Computed values

Within PET-OMAD-S (machine-learned potential), gamma-silicon nitride in Fd$\bar{3}$m is found to have a ΔE relative to I$\bar{4}$3d of -7.14 meV atom⁻¹.